Calculated properties

* interstitial Ga near the a-Al2O3/a-InGa3Zn2O8 interface, depth 1.8 Å in amorphous InGa3Zn2O8 measured from interface 1, bonds to 4 O in the +3 charge state and to 3 O and 1 Zn in the +1 state: TASK (remark: one site in one model; a metastable level in HSE06; the glass itself may hold the carrier; includes a wider rearrangement of the stack; not converged with the cell's size; an unsure charge correction; its depth differs with its charge; the same calculation in HSE06 missed its lab check) +3/+2 trap level above the valence band edge of amorphous InGa3Zn2O8 2.42 eV
* near-interface oxygen vacancy in a-HfO2/a-InGa3Zn2O8, at a depth of 1.4 Å in amorphous InGa3Zn2O8 from interface 1: TASK (remark: one site in one model; one charge is only metastable; the glass itself may hold the carrier; includes a wider rearrangement of the stack; a lower structure may be missing; the same calculation in HSE06 missed its lab check) +2/0 trap level above the valence band edge of amorphous InGa3Zn2O8 3.59 eV